Formula; Space group; System; Method; Remark; Result
HfZrO₄; Pc, monoclinic; Ga_{Hf}–V_{O} pair, polar orthorhombic phase, alternating Hf/Zr (001) layers, charge state -3, O site coordinated by 2 Hf (2.04–2.14 Å) and 1 Zr (2.17 Å); DFT (r2SCAN); such values missed their lab check; "initial-state O 1s binding-energy shift from the perfect crystal (mean over 2 atoms 3.2 Å from the defect's centre, the 2nd highest in value of 3 sorts there) -0.33 eV; initial-state O 1s binding-energy shift from the perfect crystal (one atom 3.2 Å from the defect's centre, the highest in value of 3 sorts there) -0.27 eV; initial-state O 1s binding-energy shift from the perfect crystal (one atom 3.3 Å from the defect's centre) -0.09 eV; initial-state O 1s binding-energy shift from the perfect crystal (one atom 3.4 Å from the defect's centre) -0.99 eV; initial-state O 1s binding-energy shift from the perfect crystal (one atom 3.6 Å from the defect's centre) -0.29 eV"
α-Al₂O₃; -; Ca_{Al}–Ga_{Al} pair, net charge -1 e; DFT (r2SCAN); such values missed their lab check; "initial-state O 1s binding-energy shift from the perfect crystal (one atom 3.0 Å from the defect's centre) -0.65 eV; initial-state O 1s binding-energy shift from the perfect crystal (one atom 3.1 Å from the defect's centre) -1.01 eV; initial-state O 1s binding-energy shift from the perfect crystal (one atom 3.2 Å from the defect's centre) -0.09 eV; initial-state O 1s binding-energy shift from the perfect crystal (one atom 3.4 Å from the defect's centre) -1.16 eV; initial-state O 1s binding-energy shift from the perfect crystal (one atom 4.9 Å from the defect's centre) -0.61 eV"
m-HfO₂; -; Zr_{Hf}–Nᵢ pair, -1 charge state, on the oxygen site with 3 hafnium neighbors between 2.04 and 2.14 Å; DFT (r2SCAN); such values missed their lab check; initial-state O 1s binding-energy shift from the perfect crystal (one atom 4.2 Å from the defect's centre) -0.30 eV
hafnon (HfSiO₄); -; N_{O}–Si_{Hf} pair, net charge -1 e; DFT (r2SCAN); such values missed their lab check; "initial-state O 1s binding-energy shift from the perfect crystal (one atom 3.3 Å from the defect's centre, the higher in value of 2 sorts there) -0.39 eV; initial-state O 1s binding-energy shift from the perfect crystal (mean over 2 atoms 3.6 Å from the defect's centre) -0.42 eV"